At the DFT-r2SCAN level, Ca2Cu2GaLaO7 (space group Ima2, No. 46) shows a distance to the convex hull of 47 meV atom⁻¹, a cohesive energy of the solid of 5.31 eV atom⁻¹ and a crystal density of 5.29 g cm⁻³.
According to r2SCAN+U, Na2FeGeF6 (space group P1) has a shortest Fe–F distance of 2.02 Å, a shortest Ge–F distance of 2.08 Å and a shortest Na–F distance of 2.21 Å.
According to DFT-r2SCAN, Ge2Mn6ScSn4 (space group P6/mmm, No. 191) has a 5p-projected electron count per Sn site in the occupied bands of 2.9, a centroid of the occupied Sn 5p PDOS (E_F = 0) of -3.50 eV, a 4s-projected electron count per Ge site in the occupied bands of 1.5, a centroid of the occupied Ge 4s PDOS (E_F = 0) of -9.37 eV, a 4p-projected electron count per Ge site in the occupied bands of 3.3 and a centroid of the occupied Ge 4p PDOS (E_F = 0) of -3.64 eV.
According to r2SCAN+U shifted to the HSE06 gap, F6I2Tl3U (space group C2/m, No. 12) has a long-wavelength refractive index of 1.90, an electronic dielectric constant of 3.61, a RI at 589 nm of 2.01, a long-wavelength birefringence of 0.178, a birefringence (λ = 589 nm) of 0.231 and an energy at which direct absorption first reaches 1 per micrometre of 2.41 eV.